First-principles data

Crystal & Symmetry & Method & Theoretical bandgap [eV] \\
\hline
CdBi2 & P6/mmm & PBE+SOC & 0.0 \\